Computed values

Compound, Space group, Case, Theory, "Nearest-neighbour As–Ga distance, charge state +1 [Å]", "Nearest-neighbour As–P distance, charge state -1 [Å]"
GaAl3P4, "P-43m, #215", "arsenic in an interstitial position, alloy with an ordered atomic arrangement", HSE06 hybrid DFT, 2.31, 2.31